lanthanum dititanate pyrochlore (331) / r2SCAN meta-GGA / surface formation energy 1.0 J/m²
caesium hexafluoroantimonate [R3̄] / optB86b-vdW / computed VBM–CBM gap 5.1 eV